{"formula": "(101)-oriented α-cristobalite SiO2 with 4.9 × 10¹⁴ surface F atoms/cm²", "case": "Si atom (bonded to 2 N and 2 C) of intact adsorbed SiMe2(NMe2)2, 0.61 nm⁻² coverage", "xc": "r2SCAN+rVV10", "d_min(Si–N) [Å]": 1.71, "maximum bond distance r_max(Si–N) [Å]": 1.87, "d_min(Si–C) [Å]": 1.85, "maximum bond distance r_max(Si–C) [Å]": 1.86, "Δz above the uppermost heavy atom of the adsorbate-free surface [Å]": 1.9}
{"formula": "bare β-Si3N4(0001)", "case": "surface Si atom (bonded to 3 N, and to F of the adsorbate; 0.3 Å below the adsorbate-free surface's top heavy atom; one of 3 alike) beside reacted MoF6 (split into F3Mo (on N) and 3 × F (on Si)), coverage 0.67 per nm²", "xc": "r2SCAN+rVV10", "remark": "the surface is metastable, as it has a lower form; other products may be lower", "d_min(Si–N) [Å]": 1.61, "maximum bond distance r_max(Si–N) [Å]": 1.79, "r(Si_surf–F_ads) [Å]": 1.67}